Formula & Space group & Case & Method & Remark & Result \\
\hline
hafnium oxide & Pca2$_{1}$ & complex formed by Si substituting for Hf and Sc substituting for Hf, ground-state configuration in each charge state & DFT-HSE06 & not checked against measurements & relaxation volume (charge state -2, electron reservoir at the VBM) 4.6 Å3; relaxation volume for q = -2, E$_{F}$ at the CBM 1.8 Å3 \\
wurtzite GaN & P63mc & B on Ga's site next to a vacancy of Ga, in its lowest form at each charge & DD-r2SCAN & the spin is unsure; not checked against measurements & relaxation volume of the defect with charge 0 -9.3 Å3; biaxial strain coefficient of the formation energy, (001) plane, tensile strain positive, charge state q = 0 157 meV/%; strain derivative of the defect formation energy for uniaxial stress along [100] (tensile strain positive), charge state 0, minimum over defect orientations 10 meV/%; strain sensitivity of the defect formation energy under [100] uniaxial tensile stress, signed maximum over orientations (q = 0) 80 meV/% \\
Zr$_{4}$Al$_{3}$ & P6/mmm & complex formed by a Zr monovacancy and an O interstitial, V_Zr on the 2e site & DFT-r2SCAN & - & relaxation volume V$_{rel}$ calculated with a supercell of 189 lattice sites -2.8 Å3; d$_{min}$(defect–Zr) 1.97 Å; O defect to vacant-site-center distance 1.80 Å \\
4H-silicon carbide & P6$_{3}$mc & complex formed by Ga substituting for Si and B substituting for C, ground-state configuration in each charge state & DFT-r2SCAN & not checked against measurements & relaxation volume (charge state -1, electron reservoir at the VBM) 8.9 Å3; relaxation volume for q = -1, E$_{F}$ at the CBM 8.6 Å3; sensitivity of the defect formation energy to biaxial tensile strain in the (001) plane, charge state -1, electron chemical potential at the VBM -168 meV/%; strain derivative of the defect formation energy for uniaxial stress along [100] (tensile strain positive), charge state -1, E$_{F}$ at the VBM, minimum over defect orientations -112 meV/%; max. dE_f/dε over orientations (uniaxial stress ∥ [100], tensile ε > 0, q = -1, E$_{F}$ = E$_{VBM}$) -45 meV/% \\
OsAl & Pm-3m & P trapped at a vacancy of Al, P next to 8 Os and 6 Al & DFT-r2SCAN & rough, from a coarse k-mesh & relaxation volume -2.9 Å3 \\
β-silicon nitride & - & complex formed by P substituting for Si and Ge substituting for Si, ground-state configuration in each charge state & DD-r2SCAN & not checked against measurements & relaxation volume (charge state +1, electron reservoir at the VBM) 0.8 Å3; relaxation volume for q = +1, E$_{F}$ at the CBM 3.1 Å3; sensitivity of the defect formation energy to biaxial tensile strain in the (001) plane, charge state +1, electron chemical potential at the VBM -41 meV/%; strain derivative of the defect formation energy for uniaxial stress along [100] (tensile strain positive), charge state +1, E$_{F}$ at the VBM, minimum over defect orientations -24 meV/%; max. dE_f/dε over orientations (uniaxial stress ∥ [100], tensile ε > 0, q = +1, E$_{F}$ = E$_{VBM}$) -2 meV/% \\
sapphire (alumina) & - & complex formed by a H interstitial and Zr substituting for Al, ground-state configuration in each charge state & DFT-r2SCAN & not checked against measurements & relaxation volume (charge state -1, electron reservoir at the VBM) 16.0 Å3; relaxation volume for q = -1, E$_{F}$ at the CBM 8.0 Å3 \\
zinc-blende gallium phosphide & F$\bar{4}$3m & complex formed by a Ga monovacancy and Cd substituting for Ga, ground-state configuration in each charge state & DFT-r2SCAN & not checked against measurements & relaxation volume (charge state -2, electron reservoir at the VBM) -11.0 Å3; relaxation volume for q = -2, E$_{F}$ at the CBM -4.9 Å3; lower bound over defect orientations of the formation energy change per unit tensile biaxial strain in the (001) plane, charge -2, Fermi level at VBM 8 meV/%; maximum dE_f/dε over defect orientations for biaxial tensile strain in the (001) plane, q = -2, E$_{F}$ at the VBM 193 meV/%; strain derivative of the defect formation energy for uniaxial stress along [110] (tensile strain positive), charge state -2, E$_{F}$ at the VBM, minimum over defect orientations -25 meV/%; max. dE_f/dε over orientations (uniaxial stress ∥ [110], tensile ε > 0, q = -2, E$_{F}$ = E$_{VBM}$) 214 meV/% \\
B1 zirconium nitride & - & Fe substituting for Zr & RPBE & not checked against measurements & relaxation volume -3.1 Å3; local magnetic moment on the solute atom 3.0 μ_B; difference in total spin moment between the defective and perfect supercells, M(defect) − M(perfect) 3.1 μ_B; dE_f/dε for biaxial strain in the (001) plane, tension positive 71 meV/%; strain coefficient of the formation energy for uniaxial stress along [100], tension positive 29 meV/% \\
rhodium silicide & Pnma & chlorine trapped by the rhodium vacancy, chlorine with 4 Si and 1 Rh in its coordination shell & DFT-r2SCAN & rough, from a coarse k-mesh & relaxation volume 10.6 Å3 \\
monoclinic gallium oxide & - & complex formed by Mg substituting for Ga and Fe substituting for Ga, ground-state configuration in each charge state & DD-r2SCAN & not checked against measurements & relaxation volume of the defect with charge 0 1.9 Å3 \\
c-silicon & - & complex formed by a substitutional S dopant and a substitutional Au dopant, ground-state configuration in each charge state & DFT-r2SCAN & - & relaxation volume (charge state -1, electron reservoir at the VBM) 2.0 Å3; relaxation volume for q = -1, E$_{F}$ at the CBM 4.9 Å3; sensitivity of the defect formation energy to biaxial tensile strain in the (001) plane, charge state -1, electron chemical potential at the VBM -16 meV/%; strain derivative of the defect formation energy for uniaxial stress along [110] (tensile strain positive), charge state -1, E$_{F}$ at the VBM, minimum over defect orientations -10 meV/%; max. dE_f/dε over orientations (uniaxial stress ∥ [110], tensile ε > 0, q = -1, E$_{F}$ = E$_{VBM}$) -4 meV/% \\